Computed values

LDA predicts that In4Te3S (Fmm2) has a volume per atom of 28.0 Å³ per atom. r2SCAN+rVV10 predicts that monoclinic ordered Si0.5Sn0.5 (C2, #5) has a volume per atom of 26.4 Å³ per atom. PET-OMat-S (machine-learned potential) gives orthorhombic LaPtGa2Al (Imm2, #44) a volume per atom of 20.4 Å³ per atom. GGA-PBEsol gives rhombohedral Ni2Se3 (R-3c, #167) a volume per atom of 16.7 Å³ per atom. GGA-PBEsol gives CsRb2Ag3BiSb (R3m) a volume per atom of 33.8 Å³ per atom. SCAN+rVV10 predicts that orthorhombic Ca2CdAsSb (Cmc21, #36) has a volume per atom of 27.5 Å³ per atom. r²SCAN gives MgCd2ZnTe3S (Cm) a volume per atom of 30.3 Å³ per atom. GGA-PBEsol predicts that tetragonal MoMn2Ga (P4/mmm, #123) has a volume per atom of 12.6 Å³ per atom.